Simulation summary

| Formula | Theory | Lengthening of the donor's bond on complexation [pm] |
|---|---|---|
| SiH$_{3}$OH···O(CH$_{3}$)$_{2}$ complex | B3LYP-D3(BJ) | 1.58 |